Simulation summary

According to r2SCAN+rVV10, BrLa2Rh2 (P63/mmc) has an E_form of -1.12 eV/atom.
At the DFT (r2SCAN) level, Li2TeO4 (lithium tellurate) (P-1) shows an E_form of -1.68 eV/atom.
At the DFT (r2SCAN) level, Pr3Pd6Ga2 (Im-3m) shows an E_form of -0.83 eV/atom.
At the DFT (r2SCAN) level, Ga4As (P-3m1) shows an E_form of 0.07 eV/atom.
At the DFT (r2SCAN) level, Pt2Rh2ThU (P4/nmm) shows an E_form of -0.98 eV/atom.
At the DFT (r2SCAN) level, PdAsSe (Pca21) shows an E_form of -0.38 eV/atom.
At the r2SCAN+rVV10 level, antiperovskite CNi3Zn shows an E_form of -0.05 eV/atom.
At the DFT (r2SCAN) level, PbFCl-type calcium hydride bromide shows an E_form of -1.53 eV/atom.
At the DFT (r2SCAN) level, CuNiY (Imm2) shows an E_form of -0.28 eV/atom.
According to HSE06+D3, PbGe3O6 (P-3) has an E_form of -1.52 eV/atom.
According to rev-vdW-DF2, TlSc2PS2 (P-3m1) has an E_form of -1.50 eV/atom.
According to DFT (r2SCAN), Er2Ni2Zr (R-3) has an E_form of -0.34 eV/atom.
At the DFT (r2SCAN) level, SrTa2O6 (P-31m) shows an E_form of -3.27 eV/atom.
At the r2SCAN+rVV10 level, YAu (Cmcm) (no spin) shows an E_form of -0.94 eV/atom.
According to DFT (r2SCAN), CuLuO2 (R-3m) has an E_form of -2.56 eV/atom.
At the DFT (PBE) level, SrPd (Pm-3m) shows an E_form of -0.54 eV/atom.
At the DFT (r2SCAN) level, Al4Mn3Zn (P4/nmm) shows an E_form of -0.23 eV/atom.
At the DFT (r2SCAN) level, CsGe2Ir2 (I4/mmm) shows an E_form of -0.32 eV/atom.
At the DFT (PBE) level, Ni5S8 (F-43m) shows an E_form of -0.31 eV/atom.
According to r2SCAN+rVV10, Br4IP (R-3m) has an E_form of -0.25 eV/atom.
According to hybrid DFT (HSE06), ZnO (P63mc) has an E_form of -1.54 eV/atom. In experiments on ZnO (zincite, P63mc), the formation enthalpy is -348.3 kJ/mol (298 K).
According to DFT (r2SCAN), AlGe7Ti4 (I-4m2) has an E_form of -0.45 eV/atom.
According to DFT (PBE), La2Ru (I4/mcm) has an E_form of -0.16 eV/atom.
According to DFT (r2SCAN), BaK2N8V4 (P4mm) has an E_form of -0.97 eV/atom.